DFT results

monoclinic ZrO2 was studied in r²SCANh, where its net moment equals 0.00 μB per atom.

Within r2SCAN meta-GGA, YVO2(SeO3)2 in P21/c is found to have a net moment of 0.00 μB per atom.